Crystal & System & Functional & Remark & Bond dissociation energy (BDE) at 0 K [eV] \\
\hline
the gas-phase dissociation O3 → O2 + O & parent molecule: ozone & CCSD(T)//ωB97X-D3(BJ) & not checked against measurements & 0.69 \\